DFT results

r²SCAN predicts that IrSnSr (space group C2/m) has a colour CIELAB (L*) of 75, a colour CIELAB (a*) of 0.00, a colour CIELAB (b*) of 7 and a colour CIELAB (C*) of 7. r²SCAN gives Rh2Sn4Y3 (space group C2/m) a colour CIELAB (L*) of 75, a colour CIELAB (a*) of 1, a colour CIELAB (b*) of 2 and a colour CIELAB (C*) of 3. r²SCAN predicts that Au4CaSnZn2 (space group R-3m) has a colour CIELAB (L*) of 89, a colour CIELAB (a*) of -2, a colour CIELAB (b*) of -2 and a colour CIELAB (C*) of 3. r²SCAN predicts that ScSn2 (space group Cmmm) has a colour CIELAB (L*) of 82, a colour CIELAB (a*) of 0.00, a colour CIELAB (b*) of 1 and a colour CIELAB (C*) of 1.